## triclinic ordered Mg<sub>0.2</sub>Zn<sub>0.4</sub>Hg<sub>0.4</sub>Se<sub>0.4</sub>Te<sub>0.6</sub> (#1)
DFT (PBEsol) results
hole mass (harmonic mean over directions): 0.109 m_e